Calculated properties

- Ba$_2$BiO$_{11}$V$_3$ (P2$_1$/c, No. 14): DFT (r2SCAN) net magnetic moment μ 0.00 μB/atom
- GaO$_4$V$_2$ (I4$_1$/amd, No. 141): DFT (r2SCAN) net magnetic moment μ 0.00 μB/atom
- AlCu$_5$Sr$_2$Y$_2$ (R3m, No. 160): DFT (r2SCAN) net magnetic moment μ 0.00 μB/atom
- AcFeMnO$_{12}$Sr$_3$Ti$_2$ (I4$_1$/amd, No. 141): DFT (r2SCAN) net magnetic moment μ 0.00 μB/atom
- Al$_3$Th (Pm$\bar{3}$m, No. 221): DFT (r2SCAN) net magnetic moment μ 0.00 μB/atom
- AgCuS$_4$SiZn (P2$_1$/c, No. 14): hybrid DFT (HSE06) net magnetic moment μ 0.00 μB/atom
- Ni$_3$O$_{20}$W$_7$ (Cmmm, No. 65): DFT (r2SCAN) net magnetic moment μ 0.00 μB/atom
- LiFeO2 (Pnma): hybrid DFT (HSE06) net magnetic moment μ 0.00 μB/atom
- Fe7Co (Im-3m): DFT (r2SCAN) net magnetic moment μ 2.52 μB/atom
- CrSnAsO6 (P42nm): hybrid DFT (HSE06) (remark: the magnetic order is undecided) net magnetic moment μ 0.00 μB/atom
- lanthanum oxyiodide (P4/nmm, No. 129): DFT (r2SCAN) net magnetic moment μ 0.00 μB/atom
- CuMo$_4$O$_{16}$Rb$_3$Zn$_2$ (I$\bar{4}$2d, No. 122): DFT (r2SCAN) net magnetic moment μ 0.00 μB/atom
- Au$_2$F$_8$Sr (I$\bar{4}$, No. 82): r2SCAN+rVV10 net magnetic moment μ 0.00 μB/atom
- Nb$_5$S$_4$ (I4/m, No. 87): DFT (r2SCAN) net magnetic moment μ 0.00 μB/atom
- Fe$_2$Ga$_5$N$_7$ (Imm2, No. 44): DFT (r2SCAN) net magnetic moment μ 0.00 μB/atom
- F$_5$O$_7$RbW$_3$ (C2/m, No. 12): r2SCAN+rVV10 net magnetic moment μ 0.00 μB/atom
- gallium arsenate (Cmcm, No. 63): r2SCAN+rVV10 net magnetic moment μ 0.00 μB/atom
- Al$_8$CuGa$_7$Ni$_{16}$ (Cmm2, No. 35): DFT (r2SCAN) net magnetic moment μ 0.00 μB/atom
- AlN$_4$Zr$_6$ (Cmcm, No. 63): DFT (r2SCAN) net magnetic moment μ 0.00 μB/atom
- Al$_3$LiMgO$_{12}$Si$_2$Ti (P2$_1$, No. 4): DFT (r2SCAN) net magnetic moment μ 0.00 μB/atom
- FeAs3 (C2/c): DFT (r2SCAN) net magnetic moment μ 0.00 μB/atom
- Be$_2$GaGeN$_5$Si (C222, No. 21): DFT (r2SCAN) net magnetic moment μ 0.00 μB/atom
- BiCs$_3$O (P3$_1$, No. 144): r2SCAN+rVV10 net magnetic moment μ 0.00 μB/atom
- Cu3MgCdIn3Si4S16 (P-4): DFT (r2SCAN) net magnetic moment μ 0.00 μB/atom
- Li2MgHfZrN4 (R3m): DFT (r2SCAN) net magnetic moment μ 0.00 μB/atom
- Bi$_3$Li$_3$O$_{12}$Te$_2$ (Ia$\bar{3}$d, No. 230): DFT (PBEsol) net magnetic moment μ 0.00 μB/atom
- C15 Fe$_2$Ti: DFT (r2SCAN) net magnetic moment μ 1.13 μB/atom
- InMgPt$_4$ (I4/mmm, No. 139): DFT (PBEsol) net magnetic moment μ 0.00 μB/atom
- Cs$_2$MgS$_2$ (Ibam, No. 72): r2SCAN+rVV10 net magnetic moment μ 0.00 μB/atom
- Cl$_4$GaNd (I4$_1$/amd, No. 141): r2SCAN+rVV10 (remark: 4f moments left out) net magnetic moment μ 0.00 μB/atom
- Pd$_2$Re$_5$ (R$\bar{3}$m, No. 166): DFT (r2SCAN) net magnetic moment μ 0.00 μB/atom
- Cs$_2$Nb$_5$O$_8$ (P4/mmm, No. 123): DFT (r2SCAN) net magnetic moment μ 0.00 μB/atom